Calculated properties

compound; space group; case; functional; remark; result
Co5Pt4; I4/mmm; (110)-oriented surface, d_slab = 11.1 Å; r²SCAN; -; calculated E_gap 0.00 eV
Br5ClK2S; I4mm; -; MS0; -; average electron effective mass 0.39 m_e
MnNiSe2; P-3m1; neutral Ar interstitial, 36-site supercell; r2SCAN+rVV10; doubtful; "mean density of states in a window of roughly ±0.4 eV centred on EF 0.249 states/eV per atom; spin polarisation near the Fermi level 15.02 %; highest spin magnetic moment among all atomic sites 4.351 μB"
In3Se4; R-3m; Ta substituting for In (6-fold site), 16.7% Ta; optB86b-vdW; -; mean density of states in a window of roughly ±0.4 eV centred on EF 0.431 states/eV per atom